DFT results

With DD-RSH-CAM, we obtain for the point defect V_S in Bi₂O₂S (space group I4/mmm) (remark: further charges may be stable; By its imaginary polar vibration the perfect crystal would distort at 0 K, and these numbers are for the undistorted form) a transition level above valence band (+2/+1) of 1.52 eV, a transition level below conduction band (+2/+1) of 0.00 eV, a transition level above valence band (+1/0) of 1.52 eV and a transition level below conduction band (+1/0) of 0.00 eV. Calculations on the (10-11) surface of Sr₃ZnTa₂O₉ (space group P-3m1) (terminated by half a layer of ZnO₂, with SrO beneath) with DFT-r2SCAN yield a mean surface energy of 1.12 J/m², a filled surface states above valence top of 0.11 eV, an empty surface states below conduction bottom of 0.15 eV and a mean tensile surface stress averaged over directions of 0.3 N/m. Calculations on a neutral Os vacancy in Nb2OsB2 (space group P4/mnc) (Os-rich) with DFT-r2SCAN yield a defect formation energy of 1.81 eV. With DFT-r2SCAN, we obtain for a neutral O vacancy in Ba4BiSbO8 (space group Cmmm) (site 8o at 0.26 0 0.27, O-rich) (remark: Another defect let the crystal relax to a form that is 3 meV per atom lower, so the crystal is unstable at 0 K) a defect formation energy of 3.59 eV.